Formula & Symmetry & Method & Bulk modulus K [GPa] \\
\hline
Rb$_{2}$FeSe$_{2}$ & Ibam, no. 72 & PBEsol & 22 \\
MgIn$_{4}$Sb$_{4}$S & R3m, no. 160 & PET-OMat-S (machine-learned potential) & 38 \\